First-principles data

compound & case & method & remark & Hf-177 isotropic HFCC [MHz] & axial part (A∥ − A$_{iso}$)/2 of the ¹⁷⁷Hf hyperfine tensor [MHz] \\
\hline
ferroelectric orthorhombic hafnium oxide & fluorine atom occupying an oxygen lattice site paired with a lanthanum atom occupying a hafnium lattice site, charge -1, spin 1/2, on the O site with 3 Hf at a mean 2.10 Å, about C1 symmetry, nucleus: Hf with 7 O at 2.05 to 2.25 Å, 3.14 Å from the atom with the most spin & PBEsol on HSE06 geometries & hardly checked against measurements for such a metal; this charge is never the stable one; the electron may be partly the host's own; the orbital term is left out, and may be large; the isotropic part lacks core polarization & 6.61 & 8.41 \\